Simulation summary

crystal, space group, system, method, remark, result
initially clean Rh(111) after adsorption of 16.1 H atoms per nm², -, in-plane supercell area: 0.75 nm2, r2SCAN+rVV10, r2SCAN+rVV10's magnetism here may be an artefact; this method missed its lab check on level shifts, work function 5.27 eV; change in work function from the unmodified surface 0.03 eV
Al(CH3)F2 adsorbed on Mo(321), -, -, detailed balance with unit sticking on rev-vdW-DF2, this method missed its lab check on binding energies, log10 of the desorption rate constant in s⁻¹ (200 °C) -7.5; log10 of the desorption rate constant in s⁻¹ (300 °C) -3.2; log10 of the desorption rate constant in s⁻¹ (400 °C) -0.2
"process e⁻ + HNiPr2 → CH3CHNHCH(CH3)2⁻ + CH3 (DEA, gas phase)", -, parent molecule: diisopropylamine, PBE0-D3(BJ)//ωB97X-D3(BJ), not checked against measurements, thermochemical threshold energy at 0 K 3.78 eV
a-HfO2 (6.7 OH/nm²), -, "reaction Hf(NMe2)4 → HfC8H24N4(H)* (in which the surface's O-H bond parts, with what it took from the surface in brackets; Hf(NMe2)4 = tetrakis(dimethylamido)hafnium) at a full inhibitor layer of CF3COOH (bound by CF3COOH + OH* → C2O2F3* + H2O; 4.2 per nm²), less one molecule per cell,, 1.19 nm² periodic slab model", rev-vdW-DF2//r2SCAN+rVV10, not checked against measurements; one patch of a glass that a learned potential made, reaction energy (from the separated reactants to the adsorbed products) -0.99 eV
clean TiN (100) facet, -, "reaction [C4H7O]* + Ru(EtCp)2 → EtCp* + [C4H7O]Ru(EtCp)* (Ru(EtCp)2 = bis(ethylcyclopentadienyl)ruthenium) at a full inhibitor layer of butanal (bound by butanal → C4H7O* + ½ H2; 5.6 per nm²), less one molecule per cell,, 1.78 nm² periodic slab model", r2SCAN+rVV10, "not checked against measurements; from a constrained structure, not a true saddle", transition-state energy (relative to the separated reactants) 3.68 eV; activation barrier (from the adsorbed state) 4.37 eV
Hf(NEt2)4 adsorbed on bare Cu(111), -, "not dissociated, surface concentration 0.67E14 cm-2", r2SCAN+rVV10, -, net Bader charge on the adsorbate 0.01 e; work function change on adsorption -0.94 eV
"Si(111), with one Cl on each top Si atom, after adsorbing 5.2 Cl per nm²", -, 1.15 nm² cell, r2SCAN+rVV10, "a rebuilt layer, which a real surface needn't reach", mean Bader charge before the modification (surface Si bonded to 1 Cl of the added atoms) 0.06 e; mean Bader charge after the modification (surface Si bonded to 1 Cl of the added atoms) 0.51 e; mean length of the intact back bonds to Si before the modification (surface Si bonded to 1 Cl of the added atoms) 2.351 Å; mean length of the intact back bonds to Si after the modification (surface Si bonded to 1 Cl of the added atoms) 2.354 Å
LaF3(0001), -, "reaction LaH* + F* + SiH4(g) → LaH2* + SiH3F(g) at a top La atom (originally bonded to 9 F), 1.33 nm² cell", HSE06-D3(BJ)//r2SCAN+rVV10, not checked against measurements, reaction energy of the ligand's uptake 1.23 eV
gas-phase reaction Ti(NH2)3(NMe2) → Ti(NH2)3 + NMe2, -, -, r2SCAN-D4//PBE0-D3(BJ), not checked against measurements, bond dissociation enthalpy at 298 K 309.8 kJ/mol
4H-SiC, -, "substitutional yttrium on the carbon site, 4H, C(k) site, q = +2, 1 unpaired e⁻, off-center Y", r²SCAN, -, distance from Y to Si (the 3rd to 4th nearest Si among the neighbors of Y and of its starting site) 2.67 Å; stretching force constant between Y and Si (the 3rd to 4th nearest Si among the neighbors of Y and of its starting site) 8.2 eV/Å²
polar orthorhombic (Pca21) ZrO2 with La on 6.25% of the cation sites and Ta on 6.25% of the cation sites, -, "(001) film at +2% biaxial strain, one quasi-random Zr28La2Ta2O64 cell, single domain, axis 1 the long one and 3 along the polarization as counted from fluorite", LDA, not checked against measurements, elastic constant C11 276 GPa; elastic constant C22 356 GPa; elastic constant C33 322 GPa; elastic constant C23 115 GPa; elastic constant C13 87 GPa; elastic constant C12 97 GPa
Ga1 Lu6 Ni2, Immm, "relaxed using the r2SCAN functional, a the shortest axis and c the longest", LAK, -, ballistic conductance per area (across the (001) plane) 0.169 ×10¹⁵ S/m²; ballistic conductance per area (across the (100) plane) 0.287 ×10¹⁵ S/m²; ballistic conductance per area (across the (010) plane) 0.207 ×10¹⁵ S/m²; ballistic conductance per area (across the (110) plane) 0.248 ×10¹⁵ S/m²; ballistic conductance per area (across the (101) plane) 0.242 ×10¹⁵ S/m²; ballistic conductance per area (across the (011) plane) 0.192 ×10¹⁵ S/m²
"Mg and Zr co-doped wurtzite AlN (16.7% and 16.7% of cation sites, respectively)", -, "(0001) film, equibiaxial strain +3%, one SQS realization, cell contents Al32Mg8Zr8N48", PBEsol, the same calculation in HSE06 missed its lab check, computed band gap (counting any defect levels) 1.64 eV
a free-standing (001) film of 6 cation layers cut from tetragonal (P42/nmc) Hf0.5Zr0.5O2, -, "indexed on a 3.6 × 3.6 × 5.2 Å cell, Hf and Zr in alternate planes, with 2 × (O replaced by 2 F) on each face per 26 Å² cell", r2SCAN on r2SCAN+rVV10 geometries, not checked against measurements, energy of the crystal that it was cut from relative to the bulk monoclinic (P21/c) phase 113.7 meV per cation
(0001) surface of β-Si3N4 covered by 6.0 NH2 and 6.0 NH per nm², -, "reaction N-H* + N-Hf(NH2)3* → (N)2Hf(NH2)2* + NH3 (condensation; following N-H* + HfCl4 → N-HfCl3* + HCl and then N-HfCl3* + NH3 → N-HfCl2(NH2)* + HCl and then N-HfCl2(NH2)* + NH3 → N-HfCl(NH2)2* + HCl and then N-HfCl(NH2)2* + NH3 → N-Hf(NH2)3* + HCl; the grafted Hf is bonded to one N and two NH2 of the surface), 1.50 nm² simulation cell", rev-vdW-DF2//r2SCAN+rVV10, not checked against measurements, "reaction energy (to the separated products) -0.08 eV; reaction energy (to the separated products, at the best site found) -0.12 eV; reaction energy (to the adsorbed products, before desorption) -0.41 eV; desorption energy of the gaseous product 0.33 eV"
bare wurtzite ZnO(10-10), -, "ligand transfer O* + COCl2 → O-COCl* + Cl*, which hands Cl to a top Zn atom (originally bonded to 3 O), 1.34 nm² cell", ωB97M-V//r2SCAN+rVV10, not checked against measurements, adsorption energy before reaction (negative if bound) -0.83 eV; reaction energy (from the separated reactants to the product) -3.25 eV